Calculated properties

Calculations on Hf$_{3}$PbO$_{8}$ in Immm (-2% (001) biaxial strain) with HSE12 yield a computed smallest direct gap of 3.819 eV. With HSE06, we obtain for Ga$_{3}$AlP$_{2}$As$_{2}$ in P3m1 (uniaxially strained by +1.6% along [1$\bar{1}$00]) a computed smallest direct gap of 1.695 eV. With HSE06, we obtain for tetragonal SrC2 in I4/mmm (+2.4% biaxial strain in the (110) plane) a computed smallest direct gap of 3.767 eV, an energy relative to the unstrained cell of 9.050 meV/atom and a mean in-plane stress, positive in tension of 3.006 GPa. Calculations on Ge$_{3}$Si$_{2}$ in R$\bar{3}$m (+1.5% (0001) biaxial strain) with CAM-B3LYP yield a computed smallest direct gap of 3.499 eV, an energy relative to the unstrained cell of 6.437 meV/atom and a mean in-plane stress, positive in tension of 3.097 GPa.